{"compound": "Sr2Ga3", "space_group": "Fdd2", "method": "DFT-r2SCAN", "theoretical bandgap [eV]": 0.00}
{"compound": "SrCoN", "space_group": "#62", "method": "DFT-HSE06", "theoretical bandgap [eV]": 0.00}
{"compound": "BaCaSn", "space_group": "Pnma", "method": "GW (G0W0 from r²SCAN)", "theoretical bandgap [eV]": 0.75}
{"compound": "Ba4SnSb4", "space_group": "P42/nmc", "method": "DFT-HSE06", "theoretical bandgap [eV]": 0.39}
{"compound": "NiRuZnAl", "space_group": "Pmmm", "method": "DFT-r2SCAN", "theoretical bandgap [eV]": 0.00}
{"compound": "Y4O4Te3", "space_group": "Amm2", "method": "DFT-HSE06", "theoretical bandgap [eV]": 1.06}
{"compound": "Cu2Sc2Ge4O13", "space_group": "P21/m", "method": "DFT-HSE06", "theoretical bandgap [eV]": 4.44}
{"compound": "Zn(BH4)2", "space_group": "#98", "method": "DFT-r2SCAN", "theoretical bandgap [eV]": 5.23}